DFT results

ordered Al0.5Ga0.5P0.25As0.75 (Amm2, No. 38) | PET-OMAD-S (machine-learned potential) | mixing energy relative to Ga4PAs3 and Al4PAs3 in the Amm2 structure 4.314 meV per atom